Computed values

| formula | symmetry | theory | ΔE_f [eV per atom] |
|---|---|---|---|
| Tc33Ni9Pd22 | P-6m2 | r2SCAN | -0.06 |